Calculated properties

Mobile holes (h⁺) in orthorhombic AsMgPSi in I212121 was studied in HSE06 + SOC, where its maximum PF/τ at 300 K with a Seebeck coefficient of at least 100 μV/K in magnitude equals 16 ×10¹⁰ W/(m K² s).
Within r2SCAN meta-GGA, Mg3MoN4 in C2/m is found to have a √⟨u²⟩ per Cartesian component for Mg at 298 K of 0.075 angstrom, a √⟨u²⟩ per Cartesian component for Mo at 298 K of 0.057 angstrom and a √⟨u²⟩ per Cartesian component for N at 298 K of 0.073 angstrom.
Within HSE06 + SOC, electrons as charge carriers in rhombohedral Ba3In4O9 in R32 is found to have a thermopower at 900 K for a doping level of 1e+18 cm⁻³ of -473 μV K⁻¹, a thermopower at 900 K for a doping level of 1e+19 cm⁻³ of -278 μV K⁻¹ and a thermopower at 900 K for a doping level of 1e+20 cm⁻³ of -111 μV K⁻¹.
orthorhombic CdCsSe3Y in Cmcm (for T = 600 K) was studied in r2SCAN+rVV10, where its phonon frequency below which 50% of the heat is carried for a grain size of 100 nm equals 47 cm^-1 and its phonon frequency below which 90% of the heat is carried for a grain size of 100 nm equals 147 cm^-1.
Within DFT (PBEsol), orthorhombic B4Mn3 in Immm is found to have an electron-phonon coupling strength in the minority spin channel of 0.49 and a minority-spin transport electron-phonon coupling constant of 0.52.
Within HSE06 + SOC, mobile holes (h⁺) in monoclinic MoN3Y in P21/m is found to have a max. power factor/τ (T = 300 K) of 20 ×10¹⁰ W/(m K² s), a max. power factor/τ (T = 600 K) of 46 ×10¹⁰ W/(m K² s) and a max. power factor/τ (T = 900 K) of 61 ×10¹⁰ W/(m K² s).
Within r2SCAN meta-GGA, monoclinic BeCuGaSe3 in Cm is found to have an averaged Cu self-IFC of 70 N/m, an averaged Be self-IFC of 108 N/m, an averaged Ga self-IFC of 159 N/m and an averaged Se self-IFC of 154 N/m.
tetragonal Ba2Ca2OP2 in I4/mmm was studied in r2SCAN+rVV10, where its averaged Ba self-IFC equals 66 N/m, its averaged Ca self-IFC equals 106 N/m, its averaged P self-IFC equals 70 N/m and its averaged O self-IFC equals 115 N/m.
Within r2SCAN meta-GGA, cubic IrMnSiTi in F-43m is found to have a highest infrared-active longitudinal optical mode frequency of 404 cm^-1.
Within HSE06 + SOC, electrons as charge carriers in kesterite-type CZTS is found to have a max. power factor/τ (T = 300 K) of 3.6 ×10¹⁰ W/(m K² s), a max. power factor/τ (T = 600 K) of 12 ×10¹⁰ W/(m K² s) and a max. power factor/τ (T = 900 K) of 21 ×10¹⁰ W/(m K² s).
Electrons in BaSi6ON8 in Imm2 was studied in HSE06 + SOC, where its thermopower at 600 K for a doping level of 1e+18 cm⁻³ equals -713 μV K⁻¹, its thermopower at 600 K for a doping level of 1e+19 cm⁻³ equals -515 μV K⁻¹, its thermopower at 600 K for a doping level of 1e+20 cm⁻³ equals -321 μV K⁻¹ and its thermopower at 600 K for a doping level of 1e+21 cm⁻³ equals -145 μV K⁻¹.
Within r2SCAN meta-GGA, triclinic F4InZn in P1 is found to have a clamped-ion dielectric permittivity ε(∞) of 3.19, an ionic permittivity of 12.7, a refractive index of 1.79, a linear birefringence of 0.203, a reflectance R (hν < Eg) of 0.080 and an electronic polarisability of 7.51 Å³ per formula unit.